## wurtzite ZnS (P63mc), neutral Zn vacancy, under -0.5% of biaxial strain in the (0001) plane, 36-atom cell
HSE03 results
theoretical widest gap in the density of states around EF: 2.781 eV
theoretical HOMO-LUMO gap: 0.000 eV
maximum spin magnetic moment on a single atom: 0.237 μB
expt.: undoped ZnS (2H, P63mc): band gap 3.91 eV (2 K, gap at Gamma)

## PdPt5Ga2 (I4/mmm)
GGA-PBE results
volume per atom: 15.3 Å3/atom